Simulation summary

ScGe(111) on top of Bi2TeO6(010) / r2SCAN+rVV10 with HSE06 band edges (remark: this method failed a lab check: a barrier's change between two metals on one substrate) / electron barrier: 0.822 eV / hole barrier: 2.14 eV